Simulation summary

compound & symmetry & theory & lowest zone-center optical phonon frequency (negative if imaginary) [cm-1] \\
\hline
Ta2Ru3Al & P4/mmm & DFT (PBEsol) & 86.91 \\
CoNiCu4 & P3m1 & DFT (PBEsol) & 63.40 \\
ordered AlAs₀.₅Sb₀.₅ & P3m1, trigonal & DFT (PBEsol) & 40.09 \\
InIr₂Ca₂ & P4/mbm, tetragonal & DFT (PBEsol) & 49.43 \\